Calculated properties

tetragonal TiV2O6 (P4_2/mnm), (110)-oriented surface / r²SCAN / E_surf 0.56 J m-2